Computed values

- In₃Al₂GaP₅As in P1, triclinic: PET-OMAD-S (machine-learned potential) mixing enthalpy with respect to Cm In₃Ga₃P₅As and Cm In₃Al₃P₅As 1.335 meV/atom